Calculated properties

## the reaction TiNBr* → TiBr* + N* on N/Ti-terminated TiN(100)
r²SCAN+rVV10//rev-vdW-DF2 results
remark: the same calculation in rev-vdW-DF2 missed its lab check; the saddle has no imaginary mode on a rigid slab
activation energy (Ea) relative to the adsorbed reactant state: 3.30 eV

## MoCl5* → MoCl4* + Cl* on Mo(110) precovered with 23.2 B/nm², slab area 1.12 × 10⁻¹⁴ cm² per cell
RPBE//rev-vdW-DF2 results
remark: the saddle is mainly another motion than the bond's breaking; further bonds break past the saddle
activation energy (Ea) relative to the adsorbed reactant state: 0.49 eV
Ea,app (from the gas-phase reactant): 0.17 eV

## *CoH(PF2)(PF3) → *Co(PF2)(PF3) + *H on the Al/Co-terminated CoAl(110) facet
optB88-vdW//rev-vdW-DF2 results
remark: the same calculation in rev-vdW-DF2 missed its lab check
activation energy (Ea) relative to the adsorbed reactant state: 0.15 eV

## elementary step CH3* + * → CH2* + H* on Ru(0001)
optB88-vdW//rev-vdW-DF2 results
remark: the same calculation in rev-vdW-DF2 missed its lab check
activation energy (Ea) relative to the adsorbed reactant state: 0.49 eV

## the reaction Ir(CH2CHCH2)3* → Ir(CH2CHCH2)2(CH2CCH2)* + H* on Ir(111)
optB88-vdW//rev-vdW-DF2 results
remark: the same calculation in rev-vdW-DF2 missed its lab check
activation energy (Ea) relative to the adsorbed reactant state: 0.37 eV
Ea,app (from the gas-phase reactant): -1.03 eV

## scission of CHNH2* into CNH2* and H* on Si-terminated MnP-type RhSi(011) (cell axes ordered b < a < c)
optB88-vdW//rev-vdW-DF2 results
remark: the same calculation in rev-vdW-DF2 missed its lab check
activation energy (Ea) relative to the adsorbed reactant state: 1.49 eV

## surface reaction Co(CH2CHCH2)(CO)_ads → Co(CO)_ads + CH2CHCH2_ads over Co(0001)
RPBE//rev-vdW-DF2 results
remark: DFT didn't follow the whole path
activation energy (Ea) relative to the adsorbed reactant state: 0.78 eV

## decomposition of adsorbed Ir(CH3C(CH2)CH3)F5 to adsorbed IrF5 and CH3C(CH2)CH3 species on the Al/Ir-terminated (110) surface of IrAl
r²SCAN+rVV10//rev-vdW-DF2 results
remark: the same calculation in rev-vdW-DF2 missed its lab check; the path may rise further; only an estimate, as no saddle converged
activation energy (Ea) relative to the adsorbed reactant state: 0.21 eV

## the reaction TiI4* → TiI3* + I* on Si-terminated C54-TiSi2(111) precovered with 8.8 Si per nm², 1.36 nm² cell
r²SCAN+rVV10//rev-vdW-DF2 results
remark: the same calculation in rev-vdW-DF2 missed its lab check on clean surfaces' barriers
activation energy (Ea) relative to the adsorbed reactant state: 0.13 eV
Ea,app (from the gas-phase reactant): -0.79 eV

## reaction Rh(Me-amd)(CO)2* → Rh(CH3NC(CH3)NCH2)(CO)2* + H* on Al/Rh-terminated RhAl(110), Me-amd: N,N'-dimethylacetamidinate
RPBE//rev-vdW-DF2 results
activation energy (Ea) relative to the adsorbed reactant state: 0.77 eV
Ea,app (from the gas-phase reactant): -0.23 eV

## reaction C6H6* → cyclo[CCHCHCHCHCH]* + H* on Al-terminated γ-TiAl(110)
RPBE//rev-vdW-DF2 results
remark: the reactant is unbound in this method, so this means little
activation energy (Ea) relative to the adsorbed reactant state: 1.40 eV

## reaction chd* → cyclo[CH2CHCHCHCHCH]* + H* on Si-terminated tetragonal MoSi2(112), chd: 1,3-cyclohexadiene
RPBE//rev-vdW-DF2 results
activation energy (Ea) relative to the adsorbed reactant state: 1.35 eV
Ea,app (from the gas-phase reactant): 0.49 eV

## *CH3NH → *CH3N + *H on the Si/Ti-terminated Ti5Si3(0001) facet
RPBE//rev-vdW-DF2 results
remark: its magnetic state may differ from rev-vdW-DF2's; the program warned about an electronic state
activation energy (Ea) relative to the adsorbed reactant state: 0.45 eV

## reaction Ta(N(CH3)2)3(NH2)* → Ta(N(CH3)2)2(NH2)* + N(CH3)2* on N-terminated ε-TaN(10-11)
rev-vdW-DF2 results
remark: this method missed its lab check
activation energy (Ea) relative to the adsorbed reactant state: 0.60 eV

## the reaction CH3CH(CH3)NCHC* → CH3C(CH3)NCHC* + H* on Si-terminated NiSi2(111)
RPBE//rev-vdW-DF2 results
activation energy (Ea) relative to the adsorbed reactant state: 1.49 eV

## the reaction Al(CH3CH(CH2)CH3)(EtCp)* → Al(CH3CH(CH2)CH3)* + (EtCp)* on Al-terminated RuAl(100)
optB88-vdW//rev-vdW-DF2 results
remark: the same calculation in rev-vdW-DF2 missed its lab check
activation energy (Ea) relative to the adsorbed reactant state: 0.83 eV

## the reaction SiIOC(CH3)(CHC(CH3)(O))* → SiOC(CH3)(CHC(CH3)(O))* + I* on Si-terminated CoSi2(111)
optB88-vdW//rev-vdW-DF2 results
remark: the same calculation in rev-vdW-DF2 missed its lab check
activation energy (Ea) relative to the adsorbed reactant state: 0.55 eV

## Cu(CH3C(O)CHC(CH2)O)* → Cu* + CH3C(O)CHC(CH2)O* on Cu(111)
RPBE//rev-vdW-DF2 results
activation energy (Ea) relative to the adsorbed reactant state: 0.69 eV

## CH3NH2_ad → CH3NH_ad + H_ad on PtSi (011) (Si-terminated, axes b < a < c)
rev-vdW-DF2 results
remark: this method missed its lab check
activation energy (Ea) relative to the adsorbed reactant state: 0.91 eV
Ea,app (from the gas-phase reactant): -0.59 eV

## the reaction C2* → 2 C* on Rh(111)
r²SCAN+rVV10//rev-vdW-DF2 results
remark: the same calculation in rev-vdW-DF2 missed its lab check; the slab's lower magnetic state isn't used
activation energy (Ea) relative to the adsorbed reactant state: 0.97 eV

## SiI2(ads) → SiI(ads) + I(ads) on Ni-terminated δ-Ni2Si(100) (axes b < a < c)
r²SCAN+rVV10//rev-vdW-DF2 results
remark: the same calculation in rev-vdW-DF2 missed its lab check; a bond is so stretched that an adsorbate may be little more than its pieces; the saddle has no imaginary mode on a rigid slab; the top lies below the separated reactants or products
activation energy (Ea) relative to the adsorbed reactant state: -0.01 eV

## reaction Ru(C6H6)(chd)* → Ru(chd)* + C6H6* on Ru/Si-terminated CsCl-type RuSi(110), chd: 1,3-cyclohexadiene
rev-vdW-DF2 results
remark: this method missed its lab check; only an estimate, as no saddle converged
activation energy (Ea) relative to the adsorbed reactant state: 2.15 eV
Ea,app (from the gas-phase reactant): 1.31 eV

## release of N,N'-dimethylacetamidinate from adsorbed Al(Me-amd)(CH3) as Me-amd*, leaving Al(CH3)*, on Al/Ni-terminated NiAl(110), Me-amd: N,N'-dimethylacetamidinate
optB88-vdW//rev-vdW-DF2 results
remark: the same calculation in rev-vdW-DF2 missed its lab check; DFT didn't follow the whole path
activation energy (Ea) relative to the adsorbed reactant state: 0.62 eV

## elementary step AlHF* + * → AlH* + F* on W(110)
r²SCAN+rVV10//rev-vdW-DF2 results
remark: the same calculation in rev-vdW-DF2 missed its lab check
activation energy (Ea) relative to the adsorbed reactant state: 1.26 eV

## cleavage of a bond to Cl in SiCl3OCH(CH2N(CH3)2)(CH3)* forming SiCl2OCH(CH2N(CH3)2)(CH3)* and Cl* on NiSi(111) terminated by a mixed Ni/Si layer
optB88-vdW//rev-vdW-DF2 results
remark: the same calculation in rev-vdW-DF2 missed its lab check; it probably has a faster way to split
activation energy (Ea) relative to the adsorbed reactant state: 1.01 eV
Ea,app (from the gas-phase reactant): -0.61 eV

## bond scission in Mo(HCl)NCl* to give MoNCl* and HCl* on a β-Mo2N(001) slab terminated by Mo and N atoms
rev-vdW-DF2 results
remark: this method missed its lab check
activation energy (Ea) relative to the adsorbed reactant state: 0.37 eV

## reaction SiHCl* → SiCl* + H* on Si-terminated ZrSi2(021) (axes c < a < b)
rev-vdW-DF2 results
remark: this method missed its lab check; the barrier may be too low, as DFT didn't follow the whole path
activation energy (Ea) relative to the adsorbed reactant state: 0.14 eV

## reaction C2* → 2 C* on Al-terminated θ-CuAl2(001)
rev-vdW-DF2 results
remark: this method missed its lab check; the saddle has no imaginary mode on a rigid slab
activation energy (Ea) relative to the adsorbed reactant state: 2.01 eV

## COOH(a) → CO(a) + OH(a), CoSi(100), Co/Si termination
r²SCAN+rVV10//rev-vdW-DF2 results
remark: the same calculation in rev-vdW-DF2 missed its lab check; the saddle is mainly another motion than the bond's breaking; the slab's lower magnetic state isn't used
activation energy (Ea) relative to the adsorbed reactant state: 0.78 eV

## the reaction SiCl* → Cl* + Si* on Si-terminated TiSi(210) (axes b < c < a)
r²SCAN+rVV10//rev-vdW-DF2 results
remark: the same calculation in rev-vdW-DF2 missed its lab check
activation energy (Ea) relative to the adsorbed reactant state: 0.16 eV

## the reaction AlF3* → AlF2* + F* on Al-terminated Al3Ti(110)
r²SCAN+rVV10//rev-vdW-DF2 results
remark: the same calculation in rev-vdW-DF2 missed its lab check
activation energy (Ea) relative to the adsorbed reactant state: 0.78 eV
Ea,app (from the gas-phase reactant): -1.63 eV